DFT results

vdW-DF-cx predicts that Ta substituting for Ti in a sheet of TiPtSe4 (1 in 6) (remark: doubtful: it includes the strain energy of another functional's geometry) has a substitution energy of 1.41 eV.
r2SCAN meta-GGA gives Ir substituting for Co in Co2FeAl [Fm-3m] (1 in 16) a substitution energy of -0.56 eV.
r2SCAN meta-GGA predicts that Ru substituting for Sc in thortveitite (Sc2Si2O7) [C2/m] (1 in 8) has a substitution energy of 8.74 eV.
r2SCAN meta-GGA predicts that In incorporated on the Al sublattice (In_Al) (site 2 of 7) in Al4W [Cm] (1 in every 24 substituted) has a substitution energy of 1.06 eV.